Calculated properties

formula, symmetry, system, theory, remark, result
4H-SiC, -, "substitutional As impurity at the Si site, 4H polytype, charge +1, on the Si site with 4 C at 1.88 to 1.89 Å", DFT-r2SCAN, such values missed their lab check; the frozen core may make Si's shifts 10 to 20% too large, initial-state Si 2p binding-energy shift from the perfect crystal (mean over 11 atoms 3.1 Å from the defect's centre) 0.44 eV
bare C54-TiSi2(001), -, "reaction H2 → H* + H*, 1.57 nm² cell", RPBE//r²SCAN+rVV10, r2SCAN+rVV10 missed its lab check on barriers; the slab has a lower form, activation barrier (from the adsorbed state) 0.45 eV; transition-state energy (relative to the separated reactants) 0.28 eV
"clean, distorted cubic TaN(100) surface", -, "B atom (in B2H6; bonded to 4 H, and to Ta of the surface) of reacted B2H6 (rearranged), coverage 0.65 per nm²", RPBE ΔSCF on r²SCAN+rVV10 geometries, "its lab check passed, but had no case like this; the thin slab distorts; the surface is metastable, as it has a lower form; the slab is probably too thin, so it may be 0.4 eV off; other products may be lower", "core-level B 1s binding energy (from the Fermi level, calibrated to one measured line) 189.90 eV"
reaction [Ga(C3H2O4)(H2O)4]⁺ + C3H2O4²⁻ ⇌ [Ga(C3H2O4)2(H2O)2]⁻ + 2 H2O in aqueous solution, -, "ligand, in any protonation state: malonate", PBE0-D3(BJ)/SMD//B3LYP-D4 with 12 explicit outer waters, the same calculation in ωB97M-V/SMD missed its lab check; the method's mean absolute error on like measurements is 2.2 log units, log10 of the binding constant at 25 °C 8.4
gaseous Si(OtBu)⁻, -, "triplet, anion of: (tert-butoxo)silicon", B2GP-PLYP-D3(BJ)//ωB97X-D3(BJ), "the singlet is spin-contaminated, so the true gap is probably about twice this", electronic energy of the singlet relative to the triplet 0.19 eV
HfI4 + Al(CH3)3 → Hf(CH3)I3 + Al(CH3)2I (gas-phase ligand exchange), -, -, PBE0-D3(BJ)//ωB97X-D3(BJ), not checked against measurements; a lower saddle may exist; one step's saddle wasn't found in DFT, "transition-state enthalpy at 298 K (relative to the separated reactants, singlet path, step 2 of 2) 0.4 kJ/mol"
beta-Si3N4, "P63/m, No. 176", "Al interstitial defect, charge +3", DFT-HSE06, -, on-site force constant of Al (softest direction) 5.0 eV/Å²; on-site force constant of Al (intermediate direction) 7.0 eV/Å²; on-site force constant of Al (stiffest direction) 7.0 eV/Å²
glassy Al2SiO5, -, "reaction Si-O + NH3 → Si-NH2 + H-O of one molecule with one Si-O bond, at one 1.61 Å bond picked for a low transition state, with the attacked Si bonded to 4 O, and the leaving O to 1 Si and 1 Al at an angle of 122° to the bond, with the molecule beside it, before it reacts", r²SCAN+rVV10, a learned potential made the glass; other bonds change too, distance from the attacked Si to the leaving O 1.62 Å; distance from the attacked Si to the molecule's N 3.20 Å; distance from the molecule's N to the transferred H 1.02 Å; distance from the leaving O to the transferred H 3.38 Å
"AlN in the flat-layer P6_3/mmc-type hexagonal structure (planarity imposed), with Ca on 4.17% and Ta on 2.08% of cation sites", -, "stress-free, one quasi-random Al45Ca2TaN48 cell", HSE06 on r²SCAN+rVV10 geometries, not checked against measurements, energy relative to the wurtzite phase 197.6 meV per formula unit
"Si(100)-(2×1), with one I on each dimer atom", -, "etch step (*Si)2(*SiI)SiI + I(g) → (*Si)2SiI2 + *SiI• (I• breaking the Si-Si dimer bond), 1.18 nm² cell", HSE06-D3(BJ)//r²SCAN+rVV10, this method missed its lab check on barriers; a higher saddle may lie on the way; includes the strain of a crowded layer; semilocal DFT tends to lower or remove radicals' barriers; the saddle may be that of another motion; without the halogen atom's spin-orbit coupling, transition-state energy (relative to the separated reactants) 0.71 eV
CH4 on Rh(211), -, -, RPBE//rev-vdW-DF2, the same calculation in rev-vdW-DF2 missed its lab check, adsorption energy (negative if bound) 0.14 eV
isolated neutral B–La diatomic system, -, "lowest electronic state found, relative to the separate atoms", scalar-relativistic LDA, not checked against measurements, interaction energy (0.45 Å apart) 797.5 eV; interaction energy (0.5 Å apart) 593.4 eV; interaction energy (0.6 Å apart) 339.5 eV; interaction energy (0.7 Å apart) 204.5 eV; interaction energy (0.8 Å apart) 128.5 eV; interaction energy (0.9 Å apart) 81.93 eV
"clean strained Si(001)-(2×1), ε_∥ = −1.5%", -, "reaction As (second layer) + Si (top layer) → As (top layer) + Si (second layer) (direct exchange between the top two layers; the two bonded atoms swap places directly, with no adatom or vacancy to help), 2.29 nm² cell", rev-vdW-DF2//r²SCAN+rVV10, not checked against measurements, activation barrier 0.89 eV; reverse barrier 1.82 eV
(101) surface of α-cristobalite SiO2 bearing 2.4 trimethylsiloxy and 2.4 OH groups per square nanometer, -, "surface O atom (bonded to H and Si, and to Hf of the adsorbate; 3.4 Å below the adsorbate-free surface's top heavy atom) beside intact adsorbed HfCl4, coverage 0.61 per nm²", r²SCAN+rVV10, one of several forms of this termination, bond length O-H 0.97 Å; bond length O-Si 1.69 Å; bond length O-Hf (to the adsorbate) 2.27 Å
a free-standing (101) film of 8 cation layers cut from polar orthorhombic (Pca21) Hf0.5Zr0.5O2, -, "polar axis c, Hf and Zr in alternate planes, with 1 × (O replaced by 2 F) on each face per 37 Å² cell", one-shot HSE06 on r²SCAN+rVV10 orbitals and geometries, this method missed its lab check; it may have no barrier to the lower form; only metastable; the k-mesh can miss a band edge, "ionisation energy (from the bulk band edge, polarization's positive face) 8.25 eV; ionisation energy (from the bulk band edge, polarization's negative face) 10.11 eV"
"P21/c HfO2 with 3.12% of the cations replaced by Be, charge-balanced by O vacancies at 1.56% site concentration", -, "clamped to the polar phase's (001) plane at +2% biaxial strain, in its own lowest orientation, one quasi-random Hf31BeO63 cell", DFT-PBEsol, not checked against measurements, shortest edge of the pseudocubic cell 5.094 Å; middle edge of the pseudocubic cell 5.133 Å; longest edge of the pseudocubic cell 5.334 Å
Σ5 (210)[001] symmetric tilt GB in CsCl-type RuAl with Cl on Ru sites, -, 0.84 solute atoms per nm², RPBE, not checked against measurements, segregation energy from the same sort of site in bulk RuAl (negative if bound) (most stable site) -1.21 eV
clean (111) surface of copper, -, "reaction Ru(EtCp)2 → C14H17Ru* + H* (by C-H scission; Ru(EtCp)2 = bis(ethylcyclopentadienyl)ruthenium) at a full inhibitor layer of pyrrole (bound by pyrrole → C4H4N* + ½ H2; 4.0 per nm²), 1.48 nm² cell, gas at 10 Pa", transition-state theory on rev-vdW-DF2//r²SCAN+rVV10, "not checked against measurements; a product has no bond to the surface, and might desorb; with estimated vibrations", log10 of the reverse rate constant in s⁻¹ (250 °C) 4.9
clean monoclinic HfO2(001) slab, -, "surface Hf atom (bonded to 5 O, and to Cl of the adsorbate; 0.8 Å below the adsorbate-free surface's top heavy atom; Hf-O 1.93 to 2.33 Å, Hf-adsorbate Cl 2.77 Å; one of 2 alike) beside reacted BCl3 (split into BCl2 (on Hf and O) and Cl (on Hf)), coverage 0.95 per nm²", r²SCAN on r²SCAN+rVV10 geometries, "the surface is metastable, as it has a lower form; other products may be lower", "Bader charge of Hf (ground state) 2.56 e; Bader charge of Hf (with the core hole, counting its charge) 2.69 e; range of the initial-state Hf 4f7/2 shifts over the like atoms (highest less lowest) 0.11 eV"
Be-doped rock-salt MgO (4 Be replacing Mg in 16 formula units), -, "one quasi-random cell, (111) film clamped to the lattice of NbN, space group P1", DFT-PBEsol, not checked against measurements; the rock-salt cell is probably only metastable; the rock-salt cell is far from its ideal form; for one orientation of the dopants, "lowest zone-center optical phonon (32-atom cell, no LO-TO splitting) 102 cm-1; highest zone-center optical phonon (32-atom cell, no LO-TO splitting) 910 cm-1"
t-phase Hf0.5Zr0.5O2 (P42/nmc) with 12.5% Gd (cation-site basis) and 3.12% compensating O vacancies (O-site basis), -, "clamped to the polar phase's (001) plane at -2% biaxial strain, in its own lowest orientation, one quasi-random Hf14Zr14Gd4O62 cell", DFT-PBEsol, "not checked against measurements; the tetragonal cell is distorted, and is tetragonal only on average; nearer to cubic than to tetragonal; 4f levels left out", calculated band gap (counting any defect levels) 3.85 eV
gaseous PhPO3H2, -, name: phenylphosphonic acid, ωB97X-D3(BJ), -, C-H bond length 1.093 Å
formation of the SiH3⁺ fragment ion via e⁻ + P(SiH3) → P + SiH3⁺ + 2e⁻ in the gas phase, -, -, r²SCAN-D4//ωB97X-D3(BJ), not checked against measurements, thermochemical threshold energy at 0 K 10.96 eV
an isolated pair of neutral Kr and Ba atoms, -, "lowest electronic state found, the interaction energy over the bare nuclei's repulsion", scalar-relativistic r²SCAN, not checked against measurements, screening function (0.8 Å apart) 0.0165; screening function (0.9 Å apart) 0.0120; screening function (1 Å apart) 0.00899; screening function (1.1 Å apart) 0.00690; screening function (1.2 Å apart) 0.00533; screening function (1.3 Å apart) 0.00413
low-density a-InGaZnO4 model with ρ = 5.53 g·cm⁻³, -, "O atom (bonded to 1 In and 2 Ga; 3.67 Å from the defect) at interstitial H (charge -1; as a hydroxyl; nearest metals Ga at 2.4 Å, Ga at 2.5 Å, Zn at 2.5 Å, Zn at 2.7 Å and In at 2.9 Å)", DFT-r2SCAN, "such values missed their lab check; a learned potential made the glass; metals trap two of the electrons, and in HSE06 such forms are almost never as stable as charge +1; includes a lasting rearrangement of the glass", quadrupole coupling C_Q of ¹⁷O 5.47 MHz; field-gradient asymmetry η 0.20
gaseous MoCp2Cl, -, name: chlorobis(cyclopentadienyl)molybdenum, B2GP-PLYP-D3(BJ)//ωB97X-D3(BJ), not checked against measurements; a ground state's spin is unsure, adiabatic ionization energy 6.07 eV
Si-N bond scission by aqueous H3PO4 in Si(NH2)2(OH)-NH2 (a model cluster for Si3N4), -, "3 further explicit waters, etchant at 1 mol/L, an alternative to the lowest path found, associative path", PBE0-D3(BJ)/SMD//B3LYP-D4, this method missed its lab check; ωB97M-V's Si-N barriers are far below those from measured etch rates, Gibbs energy barrier at 25 °C (largest rise from the reactants or any minimum reached first) 44.3 kJ/mol
non-crystalline In2O3, -, "O atom (bonded to 4 In; 3.41 Å from the defect) at interstitial H (charge -1; as a hydroxyl; nearest metals In at 2.6 Å, In at 2.7 Å, In at 2.7 Å, In at 2.8 Å and In at 2.9 Å)", HSE06 on r²SCAN geometries, "such values missed their lab check; a learned potential made the glass; it may ionize in a larger cell; metals trap two of the electrons, and in HSE06 such forms are almost never as stable as charge +1", quadrupole coupling C_Q of ¹⁷O -1.69 MHz
"w-Al0.67Sc0.33N(0001) capacitor (Pt(111) electrodes, shorted, V = 0)", -, "8 cation planes thick, ordered alloy with zigzag chains of the rarer cation, fcc Pt strained to fit the film, abrupt single-domain model, with 2/3 N added for each outermost cation at its top interface, polarized toward the top interface", r²SCAN+rVV10, not checked against measurements, out-of-plane zero-field polarization of the structure in the film's middle (counted from the layered hexagonal structure) 107.2 μC/cm²; electric displacement field in the film's middle 108.4 μC/cm²; out-of-plane strain in the film's middle (relative to the bulk at the same in-plane lattice) 0.1 %; mean out-of-plane polar cation-anion offset in the bulk 0.50 Å
"initially bare monoclinic ZrO2(-111), after adsorbing 6.8 HF per nm²", -, "removal of one surface atom as ZrF4(g), 1.33 nm² cell", r²SCAN+rVV10, "not checked against measurements; a rebuilt layer, which a real surface needn't reach; an upper bound", "removal energy (at the easiest site found, with any ligands taken from the surface) 6.85 eV"
W_2 cluster on monolayer MoS2, -, unreacted with the surface, r²SCAN+rVV10, this method missed its lab check; rests on an intact structure that is metastable against reacting with the surface, energy of the heaped or upright form less the flat-lying form 0.67 eV
HgCsBr3, "Pm-3m, No. 221", r2SCAN structure, DFT-PBEsol, "without dispersion, so weakly bound layers or chains may lie too far apart", product ρλ of resistivity and mean free path (constant mean free path) 85.9 ×10⁻¹⁶ Ω m²